First-principles data

α-cristobalite SiO2(101) with 4.9 single silanols per nm², band of the torsion of OH bonded to Si (mixed with the bend of OH bonded to Zr; one mode per cell) at the reacting site before the step Zr-O-H* + Hf(NMe2)4 → Zr-O-Hf(NMe2)3* + HNMe2 (earlier: ZrCl4 binds at O-H and loses Cl as HCl, then H2O replaces the grafted group's Cl with OH, releasing HCl (three times)), 1.6 nm² cell by r2SCAN+rVV10 (remark: such values missed their lab check in r2SCAN+rVV10) -> ω_harm 833 1/cm, harmonic frequency with H replaced by D 601 1/cm